Calculated properties

When F_O in rutile TiO2 (space group P4_2/mnm) (charge 0, spin 1/2, about Cs symmetry, nucleus: Ti with 6 O at 1.92 to 2.00 Å, 3.5 Å from the atom with the most spin) is calculated with DFT-HSE06 (remark: not checked against measurements), the nuclear quadrupole coupling constant C_Q of ⁴⁷Ti is -13.5 MHz and the EFG asymmetry parameter η is 0.64.